First-principles data

Task: estimate the r2SCAN+rVV10 result for a surface Ir atom (bonded to 9 Ir, and to F of the adsorbate; 1.2 Å below the adsorbate-free surface's top heavy atom) beside reacted hexafluorobutadiene (split into F (on Ir) and C4F5 (on Ir and O)) on Ir(111) surface with a 1/4 ML (2×2) oxygen overlayer in fcc hollow sites (surface coverage 0.98 nm⁻²) (remark: other products may be lower).
Answer: shortest Ir–Ir bond 2.67 Å, maximum bond distance r_max(Ir–Ir) 2.75 Å and length of the Ir-F bond to the adsorbed species 1.96 Å